Computed values

[vdW-DF2] SiH2(NEt2)2 adsorbed on bare Mo(110), adsorbed as the whole molecule, 0.65 per square nanometre (remark: at best metastable, as a reacted form is lower in r2SCAN+rVV10): shortest bond from adsorbate Si to surface Mo = 2.62 Å
[rev-vdW-DF2] SiH2SiH2 adsorbed on Si-terminated Mo3Si(110): shortest bond from adsorbate Si to surface Mo = 2.50 Å, shortest bond from adsorbate Si to surface Si = 2.52 Å, shortest bond from adsorbate H to surface Mo = 1.79 Å, longest Si-H bond length within the adsorbate = 1.78 Å, Si-Si bond length within the adsorbate = 2.50 Å